Calculations on the (010) surface plane of monoclinic Sc6SeS5 (C2/m) (11.0-Å-thick slab) with HSE yield a density of states within about 0.2 eV of the Fermi level of 0.269 states/eV per atom.
Calculations on V_W⁰ in rhombohedral Ti2WZr2C5 (R3m) (40-atom cell, μi = μi(pure element)) with HSE (remark: doubtful: it includes the strain energy of another functional's geometry) yield a formation energy of 4.94 eV.